{"compound": "Na2MnHfTe4", "space_group": "P2/m", "method": "r2SCAN+rVV10", "E_above_hull [meV atom⁻¹]": 22, "E_coh [eV per atom]": 3.74, "volumetric mass density [g/cm³]": 5.87, "formation enthalpy with spin-orbit coupling [eV per atom]": -0.931}
{"compound": "Ag5Cu3", "space_group": "P4mm", "method": "r2SCAN meta-GGA", "optical absorption per unit volume of a small spherical particle in water between 400 and 700 nm [μm²/μm³]": 35, "optical absorption per unit volume of a small spherical particle in water between 700 and 1350 nm [μm²/μm³]": 0.60}